| Crystal | Space group | System | Theory | Remark | Result |
|---|---|---|---|---|---|
| KMgSbBr2Cl4 | C2 | - | OFR2 | - | hole effective mass (harmonic mean over directions) 2.445 m_e; mixing enthalpy with respect to P312 KMgSbCl6 and P312 KMgSbBr6 -1.536 meV atom⁻¹ |
| CsCl-type TiRu | - | Pb_Ru defect, 6.25% Pb substitution | r2SCAN+rVV10+SOC | - | DOS near EF (about ±0.4 eV) 0.367 states/eV per atom |
| Ca5Pb3 | P6_3/mcm | In_Pb defect, 1 in every 12 substituted | r2SCAN+SOC | - | DOS near EF (about ±0.4 eV) 0.535 states/eV per atom |
| Pb2SnS2Se | Pm | - | r²SCAN | - | length of lattice vector a 6.057 Å; b lattice parameter 5.997 Å; lattice parameter c 9.451 Å |
| HfV2SnS8 | Pm | atomically thin sheet, number of layers: 1 | BEEF-vdW | - | cleavage energy Ecl 0.23 J m-2 |
| Sc5SbP3Se | Cm | - | PET-OMat-S (machine-learned potential) | - | volume 20.5 Å^3/atom |
| TaPd2 | I4/mmm | (001) surface plane, 4.2-Å-thick slab | optB88-vdW | - | electron work function 5.15 eV |
| Ba2CaPt7Al2 | C2/m | - | r²SCAN | - | DOS near EF (about ±0.4 eV) 0.365 states/eV per atom |
| UB2C | R-3m | N_C defect, 1 in every 6 substituted | MACE-MPA-0 (machine-learned potential) | - | substitution energy -1.47 eV |
| AgAlSe2 | R-3m | (10-10) surface, 4.3 Å film | GGA-PBEsol | doubtful | electron work function 5.21 eV |
| Ag2In5Sn | Cm | - | optB88-vdW | doubtful: it includes the strain energy of another functional's geometry | heat of formation 0.09 eV atom⁻¹ |
| TaNb6Pd | I4/mmm | neutral Pd-on-Ta antisite, 32-atom cell | BEEF-vdW | - | DOS near EF (about ±0.4 eV) 0.972 states/eV per atom |